DFT results

When a neutral Sb vacancy (4-fold site) in Sr2Pd4SnSb3 (space group P-4m2) (30-atom cell, from the pure elements) is calculated with PET-OMAD-S (machine-learned potential), the defect formation enthalpy ΔHf is 1.85 eV.

We ran mBEEF on a neutral Ca-on-Ir antisite in Ca2TiIr3 (space group P63/mmc) (36-atom cell, from the pure elements) (remark: doubtful: it includes the strain energy of another functional's geometry) and found that its defect formation enthalpy ΔHf is 2.82 eV.

We ran HSE06 on the Va_{V}^{×} defect (next to 8 Ru) in orthorhombic V5Ru6Si (vanadium ruthenium silicide) (space group Cmmm) (36-atom cell, from the pure elements) (remark: doubtful: it includes the strain energy of another functional's geometry) and found that its defect formation enthalpy ΔHf is 1.37 eV.

We ran MACE-MPA-0 (machine-learned potential) on a neutral Mo-on-Te antisite (site 2 of 4) in W2TiMoTe8 (space group P-6m2) (36-atom cell, from the pure elements) (remark: doubtful: it includes the strain energy of another functional's geometry) and found that its defect formation enthalpy ΔHf is 2.98 eV.

When the Vac_{Te}^{×} defect (site 3 of 4) in monoclinic Cd3ZnTe4 (cadmium zinc telluride) (space group Pm) (32-atom cell, from the pure elements) is calculated with PBEsol, the defect formation enthalpy ΔHf is 2.55 eV.

When the Ge_{Si}^{×} defect (site 1 of 4) in tetragonal GeSi7 (space group P-4m2) (64-atom cell, Ge-rich) is calculated with HSE06 (remark: doubtful: it includes the strain energy of another functional's geometry), the defect formation enthalpy ΔHf is 0.04 eV.

When the Vac_{F}^{×} defect in cubic LuF3 (lutetium fluoride) (space group Pm-3m) (32-atom cell, Lu-rich) is calculated with HSE06, the defect formation enthalpy ΔHf is 1.19 eV.

We ran r2SCAN on the Vac_{N}^{×} defect (site 3 of 3) in monoclinic Hf2Zr3C2N3 (space group Cm) (30-atom cell, from the pure elements) and found that its defect formation enthalpy ΔHf is 3.26 eV.